Relaxed structures from a DFT study of interstitial Pd at the 30° Shockley partial in Si (Fd-3m)

They can include metastable forms and reference structures, such as a clean host or a free molecule. Learned potentials proposed many of the starting structures, and made any amorphous part.

The defect in the perfect supercell (PdSi576), relaxed in r2SCAN:
577
Lattice="20.0042 -18.8602 0 20.0042 18.8602 0 0 0 15.3993" pbc="T T T"
Si 20.003 -16.502 0.001
Si 22.225 -15.718 0.001
Si 15.556 -13.357 0.002
Si 22.224 -13.361 0.001
Si 17.779 -12.573 0.001
Si 24.446 -12.576 0.001
Si 11.111 -10.216 0.001
Si 17.779 -10.216 0.001
Si 24.444 -10.219 0.002
Si 13.334 -9.431 0.001
Si 20.001 -9.431 0.001
Si 26.666 -9.434 0.002
Si 13.334 -7.073 0.001
Si 20 -7.074 0.001
Si 26.655 -7.076 0.006
Si 8.889 -6.287 0.001
Si 15.556 -6.288 0.001
Si 22.222 -6.289 0.001
Si 28.873 -6.287 0.013
Si 8.889 -3.93 0.001
Si 15.556 -3.931 0.001
Si 22.224 -3.932 0.001
Si 28.889 -3.93 0.002
Si 35.57 -3.918 0.015
Si 4.444 -3.145 0.001
Si 11.111 -3.145 0.001
Si 17.779 -3.145 0.001
Si 24.446 -3.145 0.001
Si 31.112 -3.143 0.007
Si 4.443 -0.788 0.001
Si 11.111 -0.788 0.001
Si 17.779 -0.788 0.001
Si 24.447 -0.788 0.001
Si 31.113 -0.785 0.002
Si 37.786 -0.785 0.002
Si -0.001 0.001 0.001
Si 6.665 -0.002 0.001
Si 13.334 -0.002 0.001
Si 20.002 -0.003 0.001
Si 26.669 -0.002 0.001
Si 33.33 0.016 0.013
Si 6.665 2.355 0.001
Si 13.334 2.355 0.001
Si 20.003 2.354 0.001
Si 26.67 2.356 0.001
Si 33.334 2.37 0.006
Si 8.887 3.14 0.001
Si 15.557 3.14 0.001
Si 22.225 3.141 0.001
Si 28.892 3.143 0.001
Si 35.561 3.146 0.002
Si 8.886 5.496 0.001
Si 15.557 5.497 0.001
Si 22.225 5.498 0.001
Si 28.892 5.5 0.001
Si 11.109 6.282 0.001
Si 17.781 6.281 0.002
Si 24.448 6.285 0.001
Si 31.114 6.288 0.001
Si 11.109 8.639 0.002
Si 17.782 8.638 0.001
Si 24.448 8.642 0.001
Si 13.334 9.42 0
Si 20.004 9.427 0.001
Si 26.671 9.429 0.001
Si 13.324 11.772 0.015
Si 20.007 11.785 0.001
Si 26.672 11.786 0.001
Si 22.228 12.571 0.002
Si 22.226 14.929 0.001
Si 17.787 15.717 0
Si 15.603 12.538 0.079
Si 18.89 -15.718 1.926
Si 18.89 -13.36 1.926
Si 25.558 -13.362 1.926
Si 14.444 -12.573 1.926
Si 21.112 -12.575 1.926
Si 14.445 -10.216 1.926
Si 21.111 -10.218 1.926
Si 27.78 -10.219 1.926
Si 10 -9.43 1.926
Si 16.667 -9.431 1.926
Si 23.333 -9.433 1.927
Si 10.001 -7.073 1.925
Si 16.667 -7.074 1.926
Si 23.329 -7.075 1.928
Si 30.001 -7.075 1.928
Si 12.223 -6.288 1.925
Si 18.889 -6.288 1.926
Si 25.549 -6.289 1.93
Si 32.223 -6.286 1.929
Si 5.556 -3.931 1.926
Si 12.223 -3.93 1.925
Si 18.89 -3.931 1.926
Si 25.555 -3.931 1.927
Si 32.225 -3.93 1.927
Si 7.778 -3.145 1.926
Si 14.445 -3.145 1.925
Si 21.112 -3.146 1.925
Si 27.778 -3.145 1.927
Si 34.445 -3.143 1.929
Si 1.11 -0.787 1.926
Si 7.777 -0.787 1.926
Si 14.445 -0.788 1.925
Si 21.113 -0.789 1.925
Si 27.78 -0.787 1.926
Si 34.449 -0.785 1.928
Si 3.333 -0.001 1.926
Si 10 -0.002 1.926
Si 16.668 -0.003 1.926
Si 23.336 -0.002 1.926
Si 30.002 0.001 1.927
Si 36.672 0 1.926
Si 3.332 2.356 1.926
Si 9.999 2.355 1.926
Si 16.668 2.354 1.926
Si 23.336 2.355 1.925
Si 30.003 2.359 1.927
Si 36.672 2.357 1.926
Si 5.554 3.141 1.926
Si 12.222 3.14 1.926
Si 18.892 3.138 1.926
Si 25.558 3.141 1.926
Si 32.223 3.15 1.93
Si 12.222 5.498 1.926
Si 18.892 5.495 1.926
Si 25.559 5.499 1.925
Si 32.225 5.506 1.928
Si 7.776 6.284 1.926
Si 14.446 6.281 1.927
Si 21.114 6.283 1.926
Si 27.781 6.286 1.926
Si 14.445 8.638 1.927
Si 21.115 8.641 1.925
Si 27.782 8.643 1.925
Si 9.998 9.427 1.926
Si 16.674 9.409 1.933
Si 23.338 9.428 1.926
Si 23.34 11.785 1.926
Si 18.91 12.573 1.933
Si 25.562 12.572 1.926
Si 18.894 14.93 1.927
Si 21.117 15.715 1.927
Si 16.702 11.761 1.979
Si 8.89 -6.287 3.85
Si 20.002 -0.004 3.85
Si 20.003 2.352 3.85
Si 22.226 5.497 3.85
Si 24.449 8.642 3.85
Si 26.674 11.786 3.85
Si 20.002 -16.504 3.851
Si 22.224 -15.719 3.851
Si 15.556 -13.36 3.851
Si 22.224 -13.361 3.851
Si 17.778 -12.575 3.851
Si 24.446 -12.576 3.851
Si 11.11 -10.215 3.851
Si 17.778 -10.217 3.851
Si 24.446 -10.218 3.851
Si 13.333 -9.43 3.851
Si 20 -9.432 3.851
Si 26.668 -9.432 3.851
Si 13.333 -7.073 3.85
Si 19.998 -7.075 3.851
Si 26.666 -7.075 3.852
Si 15.555 -6.288 3.85
Si 22.22 -6.289 3.852
Si 28.889 -6.289 3.852
Si 8.889 -3.93 3.85
Si 15.556 -3.931 3.85
Si 22.223 -3.932 3.851
Si 28.891 -3.931 3.851
Si 35.561 -3.929 3.851
Si 4.446 -3.145 3.851
Si 11.112 -3.145 3.85
Si 17.778 -3.146 3.85
Si 24.445 -3.145 3.851
Si 31.114 -3.144 3.852
Si 4.444 -0.787 3.851
Si 11.111 -0.788 3.85
Si 17.779 -0.789 3.85
Si 24.446 -0.788 3.851
Si 31.115 -0.786 3.851
Si 37.784 -0.787 3.851
Si -0.002 -0.002 3.851
Si 6.667 -0.001 3.851
Si 13.334 -0.002 3.85
Si 26.669 -0.001 3.851
Si 33.337 0.002 3.852
Si 6.666 2.356 3.851
Si 13.334 2.355 3.851
Si 26.669 2.356 3.851
Si 33.337 2.359 3.852
Si 8.888 3.141 3.851
Si 15.557 3.139 3.851
Si 22.225 3.14 3.85
Si 28.891 3.143 3.851
Si 35.56 3.143 3.851
Si 8.888 5.499 3.851
Si 15.558 5.496 3.852
Si 28.892 5.501 3.851
Si 11.111 6.284 3.851
Si 17.783 6.276 3.853
Si 24.448 6.284 3.85
Si 31.114 6.289 3.852
Si 11.111 8.642 3.851
Si 17.786 8.631 3.857
Si 13.334 9.427 3.851
Si 20.006 9.425 3.852
Si 26.671 9.429 3.85
Si 13.332 11.785 3.851
Si 20.015 11.784 3.857
Si 15.555 12.573 3.863
Si 22.235 12.572 3.853
Si 22.228 14.929 3.852
Si 17.78 15.715 3.851
Si 18.89 -15.718 5.775
Si 18.89 -13.361 5.775
Si 25.558 -13.361 5.775
Si 14.444 -12.574 5.775
Si 21.112 -12.575 5.775
Si 14.444 -10.217 5.775
Si 21.112 -10.218 5.775
Si 27.78 -10.218 5.775
Si 9.999 -9.429 5.775
Si 16.667 -9.431 5.775
Si 23.334 -9.432 5.775
Si 10 -7.072 5.775
Si 16.665 -7.074 5.775
Si 23.333 -7.075 5.775
Si 30.002 -7.075 5.775
Si 12.223 -6.287 5.775
Si 18.887 -6.288 5.775
Si 25.555 -6.289 5.775
Si 32.226 -6.289 5.775
Si 5.557 -3.931 5.775
Si 12.223 -3.93 5.775
Si 18.889 -3.931 5.775
Si 25.557 -3.931 5.775
Si 32.227 -3.931 5.775
Si 7.779 -3.144 5.775
Si 14.445 -3.145 5.775
Si 21.111 -3.146 5.775
Si 27.78 -3.145 5.775
Si 34.45 -3.144 5.775
Si 1.11 -0.788 5.775
Si 7.778 -0.787 5.775
Si 14.445 -0.788 5.775
Si 21.113 -0.789 5.775
Si 27.78 -0.788 5.775
Si 34.449 -0.786 5.775
Si 3.332 -0.002 5.775
Si 10 -0.002 5.775
Si 16.668 -0.004 5.775
Si 23.335 -0.002 5.775
Si 30.003 -0.001 5.775
Si 36.672 -0.001 5.775
Si 3.332 2.356 5.775
Si 10 2.356 5.775
Si 16.669 2.353 5.775
Si 23.336 2.355 5.775
Si 30.003 2.357 5.775
Si 36.671 2.356 5.775
Si 5.554 3.142 5.775
Si 12.223 3.141 5.775
Si 18.893 3.135 5.775
Si 25.558 3.142 5.775
Si 32.225 3.145 5.776
Si 12.223 5.498 5.775
Si 18.895 5.49 5.775
Si 25.559 5.499 5.775
Si 32.225 5.502 5.775
Si 7.777 6.285 5.775
Si 14.446 6.283 5.775
Si 21.116 6.282 5.775
Si 27.781 6.286 5.775
Si 14.445 8.641 5.775
Si 21.118 8.639 5.775
Si 27.782 8.644 5.775
Si 9.999 9.428 5.775
Si 16.669 9.424 5.775
Si 23.34 9.427 5.775
Si 16.673 11.782 5.775
Si 23.346 11.785 5.775
Si 18.895 12.572 5.775
Si 25.566 12.572 5.775
Si 18.892 14.93 5.775
Si 21.115 15.715 5.775
Si 20.002 -16.504 7.7
Si 22.224 -15.719 7.7
Si 15.556 -13.36 7.7
Si 22.224 -13.361 7.7
Si 17.778 -12.575 7.7
Si 24.446 -12.576 7.7
Si 11.11 -10.214 7.7
Si 17.778 -10.217 7.7
Si 24.446 -10.218 7.7
Si 13.333 -9.43 7.7
Si 20 -9.432 7.7
Si 26.668 -9.432 7.7
Si 13.333 -7.073 7.7
Si 19.998 -7.075 7.7
Si 26.666 -7.075 7.699
Si 8.891 -6.287 7.701
Si 15.555 -6.288 7.701
Si 22.22 -6.289 7.699
Si 28.889 -6.289 7.7
Si 8.889 -3.93 7.701
Si 15.556 -3.931 7.7
Si 22.223 -3.932 7.7
Si 28.891 -3.931 7.7
Si 35.561 -3.929 7.7
Si 4.446 -3.145 7.7
Si 11.112 -3.145 7.7
Si 17.778 -3.146 7.7
Si 24.445 -3.145 7.7
Si 31.114 -3.144 7.699
Si 4.444 -0.787 7.7
Si 11.111 -0.788 7.7
Si 17.779 -0.789 7.7
Si 24.446 -0.788 7.7
Si 31.115 -0.786 7.7
Si 37.784 -0.787 7.7
Si -0.002 -0.002 7.7
Si 6.667 -0.001 7.7
Si 13.334 -0.002 7.7
Si 20.002 -0.004 7.701
Si 26.669 -0.001 7.7
Si 33.337 0.001 7.7
Si 6.666 2.356 7.7
Si 13.334 2.355 7.7
Si 20.003 2.352 7.701
Si 26.669 2.356 7.7
Si 33.337 2.359 7.699
Si 8.888 3.141 7.7
Si 15.557 3.139 7.7
Si 22.225 3.14 7.701
Si 28.891 3.143 7.7
Si 35.56 3.143 7.7
Si 8.888 5.499 7.7
Si 15.558 5.496 7.699
Si 22.226 5.497 7.701
Si 28.892 5.501 7.7
Si 11.111 6.284 7.7
Si 17.783 6.276 7.697
Si 24.448 6.284 7.701
Si 31.114 6.289 7.699
Si 11.111 8.642 7.7
Si 17.786 8.631 7.694
Si 24.449 8.642 7.701
Si 13.334 9.427 7.7
Si 20.006 9.425 7.699
Si 26.671 9.429 7.701
Si 13.332 11.785 7.7
Si 20.015 11.784 7.694
Si 26.674 11.786 7.701
Si 15.555 12.573 7.688
Si 22.235 12.572 7.697
Si 22.228 14.929 7.699
Si 17.78 15.715 7.7
Si 18.89 -15.718 9.625
Si 18.89 -13.36 9.625
Si 25.558 -13.362 9.625
Si 14.444 -12.573 9.624
Si 21.112 -12.575 9.625
Si 14.445 -10.216 9.625
Si 21.111 -10.218 9.625
Si 27.78 -10.219 9.625
Si 10 -9.43 9.625
Si 16.667 -9.431 9.625
Si 23.333 -9.433 9.624
Si 10.001 -7.073 9.626
Si 16.667 -7.074 9.625
Si 23.329 -7.075 9.623
Si 30.001 -7.075 9.623
Si 12.223 -6.288 9.626
Si 18.889 -6.288 9.625
Si 25.549 -6.289 9.621
Si 32.223 -6.286 9.621
Si 5.556 -3.931 9.625
Si 12.223 -3.93 9.625
Si 18.89 -3.931 9.625
Si 25.555 -3.931 9.624
Si 32.225 -3.93 9.623
Si 7.778 -3.145 9.625
Si 14.445 -3.145 9.625
Si 21.112 -3.146 9.625
Si 27.778 -3.145 9.624
Si 34.445 -3.143 9.621
Si 1.11 -0.787 9.625
Si 7.777 -0.787 9.625
Si 14.445 -0.788 9.625
Si 21.113 -0.789 9.626
Si 27.78 -0.787 9.625
Si 34.449 -0.785 9.623
Si 3.333 -0.001 9.625
Si 10 -0.002 9.625
Si 16.668 -0.003 9.625
Si 23.336 -0.002 9.625
Si 30.002 0.001 9.624
Si 36.672 0 9.625
Si 3.332 2.356 9.625
Si 9.999 2.355 9.625
Si 16.668 2.354 9.625
Si 23.336 2.355 9.626
Si 30.002 2.358 9.624
Si 36.672 2.357 9.625
Si 5.554 3.141 9.625
Si 12.222 3.14 9.625
Si 18.892 3.138 9.625
Si 25.558 3.141 9.625
Si 32.223 3.15 9.621
Si 12.222 5.498 9.625
Si 18.893 5.495 9.625
Si 25.559 5.499 9.626
Si 32.225 5.505 9.623
Si 7.776 6.284 9.625
Si 14.446 6.281 9.624
Si 21.114 6.283 9.625
Si 27.781 6.286 9.625
Si 14.445 8.638 9.624
Si 21.115 8.641 9.625
Si 27.782 8.643 9.626
Si 9.998 9.427 9.625
Si 16.674 9.409 9.618
Si 23.338 9.428 9.625
Si 16.703 11.761 9.572
Si 23.34 11.785 9.625
Si 18.911 12.572 9.618
Si 25.562 12.572 9.625
Si 18.894 14.93 9.624
Si 21.117 15.715 9.624
Si 20.003 -16.502 11.55
Si 22.225 -15.718 11.55
Si 15.556 -13.358 11.549
Si 22.224 -13.361 11.55
Si 17.779 -12.573 11.55
Si 24.446 -12.576 11.55
Si 17.779 -10.216 11.55
Si 24.444 -10.219 11.549
Si 26.666 -9.434 11.549
Si 26.655 -7.076 11.545
Si 22.222 -6.289 11.55
Si 28.873 -6.287 11.538
Si 28.889 -3.93 11.549
Si 35.57 -3.918 11.536
Si 4.444 -3.145 11.55
Si 31.112 -3.143 11.544
Si 31.113 -0.785 11.549
Si 37.786 -0.785 11.549
Si -0.001 0.001 11.55
Si 33.33 0.016 11.538
Si 33.334 2.37 11.545
Si 8.887 3.14 11.55
Si 35.561 3.146 11.549
Si 8.886 5.496 11.55
Si 15.557 5.497 11.55
Si 11.109 6.282 11.55
Si 17.781 6.281 11.549
Si 31.114 6.288 11.55
Si 11.109 8.639 11.549
Si 20.004 9.427 11.55
Si 13.324 11.772 11.536
Si 15.604 12.538 11.472
Si 22.229 12.571 11.549
Si 22.226 14.929 11.55
Si 11.111 -10.216 11.55
Si 13.334 -9.431 11.55
Si 20.001 -9.431 11.55
Si 13.334 -7.073 11.55
Si 20 -7.074 11.55
Si 8.889 -6.287 11.55
Si 15.556 -6.288 11.55
Si 8.889 -3.93 11.55
Si 15.556 -3.931 11.55
Si 22.224 -3.932 11.55
Si 11.111 -3.145 11.55
Si 17.779 -3.145 11.55
Si 24.446 -3.145 11.55
Si 4.443 -0.788 11.55
Si 11.111 -0.788 11.55
Si 17.779 -0.788 11.55
Si 24.447 -0.788 11.55
Si 6.666 -0.002 11.55
Si 13.334 -0.002 11.55
Si 20.002 -0.003 11.55
Si 26.669 -0.002 11.55
Si 6.665 2.355 11.55
Si 13.334 2.355 11.55
Si 20.003 2.354 11.55
Si 26.67 2.356 11.55
Si 15.557 3.14 11.55
Si 22.225 3.141 11.55
Si 28.892 3.143 11.55
Si 22.225 5.498 11.55
Si 28.892 5.5 11.55
Si 24.448 6.285 11.55
Si 17.782 8.638 11.55
Si 24.448 8.642 11.55
Si 13.334 9.42 11.551
Si 26.671 9.429 11.55
Si 20.007 11.784 11.55
Si 26.672 11.786 11.55
Si 17.787 15.717 11.551
Si 18.895 -15.711 13.475
Si 18.892 -13.355 13.475
Si 25.554 -13.365 13.475
Si 14.445 -12.573 13.475
Si 21.114 -12.572 13.475
Si 14.445 -10.216 13.475
Si 21.113 -10.216 13.475
Si 27.77 -10.228 13.475
Si 10 -9.43 13.475
Si 16.667 -9.431 13.475
Si 23.335 -9.431 13.475
Si 10 -7.073 13.475
Si 16.667 -7.074 13.475
Si 23.332 -7.074 13.475
Si 29.933 -7.099 13.475
Si 12.223 -6.288 13.475
Si 18.889 -6.288 13.475
Si 25.554 -6.288 13.475
Si 32.128 -6.324 13.475
Si 5.555 -3.931 13.475
Si 12.223 -3.93 13.475
Si 18.89 -3.931 13.475
Si 25.557 -3.931 13.475
Si 32.208 -3.918 13.475
Si 7.777 -3.145 13.475
Si 14.445 -3.145 13.475
Si 21.113 -3.146 13.475
Si 27.78 -3.145 13.475
Si 34.45 -3.041 13.475
Si 1.109 -0.787 13.475
Si 7.777 -0.788 13.475
Si 14.445 -0.788 13.475
Si 21.113 -0.789 13.475
Si 27.781 -0.787 13.475
Si 34.449 -0.713 13.475
Si 3.331 -0.003 13.475
Si 10 -0.002 13.475
Si 16.668 -0.002 13.475
Si 23.336 -0.002 13.475
Si 30.003 0 13.475
Si 36.686 0.015 13.475
Si 3.33 2.354 13.475
Si 9.999 2.355 13.475
Si 16.668 2.355 13.475
Si 23.336 2.355 13.475
Si 30.003 2.357 13.475
Si 36.677 2.369 13.475
Si 5.552 3.139 13.475
Si 12.222 3.141 13.475
Si 18.891 3.14 13.475
Si 25.558 3.141 13.475
Si 32.224 3.146 13.475
Si 12.222 5.498 13.475
Si 18.892 5.497 13.475
Si 25.559 5.499 13.475
Si 32.226 5.503 13.475
Si 7.772 6.277 13.475
Si 14.445 6.282 13.475
Si 21.114 6.284 13.475
Si 27.781 6.286 13.475
Si 14.445 8.638 13.475
Si 21.115 8.641 13.475
Si 27.782 8.643 13.475
Si 9.988 9.409 13.475
Si 16.668 9.42 13.475
Si 23.337 9.428 13.475
Si 16.687 11.772 13.475
Si 23.338 11.785 13.475
Si 18.898 12.574 13.475
Si 25.56 12.572 13.475
Pd 14.436 13.363 13.475
Si 18.894 14.93 13.475
Si 21.116 15.715 13.475
